Computed values

crystal; case; method; final-state W–O bond length (new bond) [angstrom]
hydroxylated monoclinic ZrO2(001) surface bearing 7.5 bridging OH per nm²; reaction O-H* + WF6 → O-WF5* + HF (first ligand exchange), 1.07 nm² cell; r2SCAN+rVV10; 1.82